Simulation summary

With r²SCAN+rVV10, we obtain for a 6-atom Au cluster on monolayer h-BN (lowest flat-lying form) a shortest intracluster Au–Au distance of 2.60 Å, a distance to the nearest surface B atom of 3.07 Å, a total Bader charge of the cluster of -0.01 e, a net spin magnetization of the cluster by Hirshfeld partitioning of 0.0 μ_B and a cluster–support adhesion energy, E_adh (gas-phase cluster fixed in the adsorbed geometry as reference, positive for binding) of 1.25 eV.
With r²SCAN+rVV10, we obtain for a 6-atom gold nucleus on the clean monoclinic HfO₂(-111) surface (lowest-energy flat-lying configuration) (remark: the flat form isn't level) a shortest intracluster Au–Au distance of 2.53 Å, a distance to the nearest surface O atom of 2.12 Å, a total Bader charge of the cluster of -0.24 e, a net spin magnetization of the cluster by Hirshfeld partitioning of 0.0 μ_B and a cluster–support adhesion energy, E_adh (gas-phase cluster fixed in the adsorbed geometry as reference, positive for binding) of 4.49 eV.
With r²SCAN+rVV10, we obtain for a 2-atom Au cluster on 4H-SiC(0001), with one H on each top Si atom (lowest form found, including any reaction with the surface) (remark: it reacts with the surface, and a lower structure may well be missing) a shortest intracluster Au–Au distance of 2.75 Å, a distance to the nearest surface H atom of 1.57 Å, a total Bader charge of the cluster of -0.64 e, a net spin magnetization of the cluster by Hirshfeld partitioning of 0.0 μ_B and a cluster–support adhesion energy, E_adh (gas-phase cluster fixed in the adsorbed geometry as reference, positive for binding) of 2.48 eV.
With r²SCAN+rVV10, we obtain for a 4-atom gold nucleus on the graphene surface (lowest-energy flat-lying configuration) a shortest intracluster Au–Au distance of 2.60 Å, a distance to the nearest surface C atom of 3.06 Å, a total Bader charge of the cluster of 0.00 e, a net spin magnetization of the cluster by Hirshfeld partitioning of 0.0 μ_B and a cluster–support adhesion energy, E_adh (gas-phase cluster fixed in the adsorbed geometry as reference, positive for binding) of 0.85 eV.
With r²SCAN+rVV10, we obtain for Au cluster with 5 atoms on a free-standing MoS₂ single layer containing V_S at one in 16 top S sites (energetically best mounded or standing shape) a shortest intracluster Au–Au distance of 2.55 Å, a distance to the nearest surface S atom of 2.27 Å, a total Bader charge of the cluster of -0.22 e, a net spin magnetization of the cluster by Hirshfeld partitioning of 0.1 μ_B and a cluster–support adhesion energy, E_adh (gas-phase cluster fixed in the adsorbed geometry as reference, positive for binding) of 4.90 eV.
With r²SCAN+rVV10, we obtain for a 3-atom Au cluster on W(110) (lowest flat-lying form) a shortest intracluster Au–Au distance of 2.94 Å, a distance to the nearest surface W atom of 2.66 Å, a total Bader charge of the cluster of -1.51 e, a net spin magnetization of the cluster by Hirshfeld partitioning of 0.0 μ_B and a cluster–support adhesion energy, E_adh (gas-phase cluster fixed in the adsorbed geometry as reference, positive for binding) of 9.53 eV.
Calculations on a cluster of 6 gold atoms on the ruthenium (0001) surface with a quarter monolayer of oxygen ordered (2×2) in hcp hollow sites (lowest-energy flat-lying configuration) with r²SCAN+rVV10 (remark: the slab's magnetism may be an artefact) yield a shortest intracluster Au–Au distance of 2.66 Å, a distance to the nearest surface Ru atom of 2.71 Å, a total Bader charge of the cluster of -0.78 e, a net spin magnetization of the cluster by Hirshfeld partitioning of 0.0 μ_B and a cluster–support adhesion energy, E_adh (gas-phase cluster fixed in the adsorbed geometry as reference, positive for binding) of 10.49 eV.
Calculations on a 3-atom Au cluster on bare TaC(100) (lowest flat-lying form) with r²SCAN+rVV10 yield a shortest intracluster Au–Au distance of 2.61 Å, a distance to the nearest surface C atom of 2.23 Å, a total Bader charge of the cluster of -0.92 e, a net spin magnetization of the cluster by Hirshfeld partitioning of 0.0 μ_B and a cluster–support adhesion energy, E_adh (gas-phase cluster fixed in the adsorbed geometry as reference, positive for binding) of 5.46 eV.
Calculations on a cluster of 5 gold atoms on a bare (10-10)-oriented wurtzite ZnO substrate (lowest-energy flat-lying configuration) with r²SCAN+rVV10 yield a shortest intracluster Au–Au distance of 2.62 Å, a distance to the nearest surface O atom of 2.17 Å, a total Bader charge of the cluster of -0.02 e, a net spin magnetization of the cluster by Hirshfeld partitioning of 0.6 μ_B and a cluster–support adhesion energy, E_adh (gas-phase cluster fixed in the adsorbed geometry as reference, positive for binding) of 4.66 eV.
With r²SCAN+rVV10, we obtain for Au4 cluster adsorbed on clean GaAs(110) (lowest-energy flat-lying configuration) (remark: the flat form isn't level) a shortest intracluster Au–Au distance of 2.62 Å, a distance to the nearest surface As atom of 2.36 Å, a total Bader charge of the cluster of -0.68 e, a net spin magnetization of the cluster by Hirshfeld partitioning of 0.0 μ_B and a cluster–support adhesion energy, E_adh (gas-phase cluster fixed in the adsorbed geometry as reference, positive for binding) of 5.59 eV.
With r²SCAN+rVV10, we obtain for Au_4 on clean α-Al₂O₃(0001) (lowest-energy flat-lying configuration) (remark: the flat form isn't level) a shortest intracluster Au–Au distance of 2.52 Å, a distance to the nearest surface O atom of 2.12 Å, a total Bader charge of the cluster of -0.22 e, a net spin magnetization of the cluster by Hirshfeld partitioning of 0.0 μ_B and a cluster–support adhesion energy, E_adh (gas-phase cluster fixed in the adsorbed geometry as reference, positive for binding) of 3.48 eV.
Calculations on a 3-atom Au cluster on Rh(111) (lowest heaped or upright form) with PBEsol yield a shortest intracluster Au–Au distance of 2.60 Å, a distance to the nearest surface Rh atom of 2.63 Å, a total Bader charge of the cluster of -0.28 e, a net spin magnetization of the cluster by Hirshfeld partitioning of 0.0 μ_B and a cluster–support adhesion energy, E_adh (gas-phase cluster fixed in the adsorbed geometry as reference, positive for binding) of 5.62 eV.